Relaxed structures from a DFT study of Al(CH3)F adsorbed on Al-terminated D023-ZrAl3(110)

They can include metastable forms and reference structures, such as a clean host or a free molecule. Learned potentials proposed many of the starting structures, and made any amorphous part.

A slab (Al67CFH3Zr18), relaxed in rev-vdW-DF2 with the first 48 atoms held:
90
Lattice="12.1265 0 0 -0.2084 12.1247 0 0 0 25" pbc="T T F"
Al 6.063 0 6
Al 0.993 1.01 6
Al 8.05 2.021 6
Al 2.979 3.031 6
Al 10.036 4.042 6
Al 4.966 5.052 6
Al -0.104 6.062 6
Al 6.952 7.073 6
Al 1.882 8.083 6
Al 8.938 9.094 6
Al 3.869 10.104 6
Al 10.925 11.114 6
Al 3.529 0.505 7.417
Zr 10.662 1.439 7.417
Zr 5.437 2.602 7.417
Al 0.444 3.537 7.417
Al 7.502 4.546 7.417
Zr 2.508 5.481 7.417
Zr 9.41 6.644 7.417
Al 4.416 7.579 7.417
Al 11.474 8.588 7.417
Zr 6.481 9.523 7.417
Zr 1.256 10.685 7.417
Al 8.389 11.62 7.417
Al 6.063 0 8.834
Al 0.993 1.01 8.834
Al 8.05 2.021 8.834
Al 2.979 3.031 8.834
Al 10.036 4.042 8.834
Al 4.966 5.052 8.834
Al -0.104 6.062 8.834
Al 6.952 7.073 8.834
Al 1.882 8.083 8.834
Al 8.938 9.094 8.834
Al 3.869 10.104 8.834
Al 10.925 11.114 8.834
Zr 3.451 0.581 10.25
Al 10.584 1.516 10.25
Al 5.515 2.525 10.25
Zr 0.522 3.46 10.25
Zr 7.423 4.623 10.25
Al 2.43 5.558 10.25
Al 9.488 6.567 10.25
Zr 4.495 7.502 10.25
Zr 11.396 8.665 10.25
Al 6.403 9.599 10.25
Al 1.334 10.608 10.25
Zr 8.467 11.543 10.25
Al 6.065 0 11.585
Al 8.051 2.023 11.585
Al 10.034 4.041 11.584
Al -0.104 6.069 11.577
Al 1.893 8.085 11.619
Al 3.867 10.101 11.581
Al 1.003 1.024 11.714
Al 2.966 3.02 11.717
Al 4.976 5.07 11.722
Al 6.938 7.061 11.723
Al 8.951 9.106 11.72
Al 10.908 11.09 11.74
Zr 9.411 6.633 13.049
Zr 10.663 1.436 13.06
Zr 5.448 2.602 13.051
Zr 2.49 5.485 13.055
Zr 6.479 9.533 13.06
Zr 1.289 10.674 13.057
Al 11.44 8.612 13.327
Al 3.469 0.598 13.368
Al 0.496 3.481 13.379
Al 7.433 4.612 13.421
Al 4.438 7.544 13.428
Al 8.455 11.553 13.409
Al 6.073 0.014 14.239
Al 8.052 2.02 14.239
Al 10.026 4.033 14.237
Al 11.998 6.014 14.222
Al 3.916 10.152 14.216
Al 1.83 7.978 14.371
Al 0.974 1.049 14.532
Al 2.963 3.029 14.544
Al 4.965 5.072 14.545
Al 6.934 7.068 14.546
Al 8.982 9.102 14.553
Al 10.935 11.106 14.584
Al 1.491 10.391 15.84
F 1.577 8.544 16.144
H 2.18 0.098 17.603
C 1.727 11.15 17.635
H 2.536 10.631 18.174
H 0.808 11.037 18.233

A slab (Al67CFH3Zr18), relaxed in rev-vdW-DF2 with the first 48 atoms held:
90
Lattice="12.1265 0 0 -0.2084 12.1247 0 0 0 25" pbc="T T F"
Al 6.063 0 6
Al 0.993 1.01 6
Al 8.05 2.021 6
Al 2.979 3.031 6
Al 10.036 4.042 6
Al 4.966 5.052 6
Al -0.104 6.062 6
Al 6.952 7.073 6
Al 1.882 8.083 6
Al 8.938 9.094 6
Al 3.869 10.104 6
Al 10.925 11.114 6
Al 3.529 0.505 7.417
Zr 10.662 1.439 7.417
Zr 5.437 2.602 7.417
Al 0.444 3.537 7.417
Al 7.502 4.546 7.417
Zr 2.508 5.481 7.417
Zr 9.41 6.644 7.417
Al 4.416 7.579 7.417
Al 11.474 8.588 7.417
Zr 6.481 9.523 7.417
Zr 1.256 10.685 7.417
Al 8.389 11.62 7.417
Al 6.063 0 8.834
Al 0.993 1.01 8.834
Al 8.05 2.021 8.834
Al 2.979 3.031 8.834
Al 10.036 4.042 8.834
Al 4.966 5.052 8.834
Al -0.104 6.062 8.834
Al 6.952 7.073 8.834
Al 1.882 8.083 8.834
Al 8.938 9.094 8.834
Al 3.869 10.104 8.834
Al 10.925 11.114 8.834
Zr 3.451 0.581 10.25
Al 10.584 1.516 10.25
Al 5.515 2.525 10.25
Zr 0.522 3.46 10.25
Zr 7.423 4.623 10.25
Al 2.43 5.558 10.25
Al 9.488 6.567 10.25
Zr 4.495 7.502 10.25
Zr 11.396 8.665 10.25
Al 6.403 9.599 10.25
Al 1.334 10.608 10.25
Zr 8.467 11.543 10.25
Al 8.044 2.023 11.586
Al 10.037 4.045 11.586
Al -0.104 6.06 11.588
Al 1.892 8.081 11.586
Al 3.869 10.116 11.566
Al 5.852 12.119 11.596
Al 1.011 1.03 11.72
Al 2.967 3.015 11.725
Al 4.978 5.058 11.718
Al 6.936 7.051 11.732
Al 8.948 9.104 11.715
Al 10.923 11.112 11.7
Zr 10.654 1.458 13.044
Zr 2.495 5.482 13.048
Zr 1.271 10.676 13.046
Zr 5.447 2.586 13.059
Zr 9.413 6.647 13.069
Zr 6.462 9.528 13.065
Al 3.475 0.555 13.426
Al 0.507 3.475 13.41
Al 7.447 4.585 13.384
Al 4.463 7.498 13.352
Al 11.415 8.656 13.445
Al 8.483 11.54 13.363
Al 6.085 0.012 14.247
Al 8.057 2.013 14.241
Al 10.037 4.05 14.242
Al 12.02 6.06 14.242
Al 1.874 8.072 14.238
Al 3.829 10.083 14.202
Al 1.004 1.026 14.542
Al 2.969 3.019 14.548
Al 4.98 5.064 14.541
Al 6.956 7.018 14.535
Al 10.947 11.137 14.495
Al 8.986 9.074 14.635
Al 6.509 9.573 15.868
F 8.321 9.493 16.352
H 4.499 9.482 17.493
C 5.579 9.672 17.593
H 5.698 10.671 18.044
H 5.991 8.938 18.302
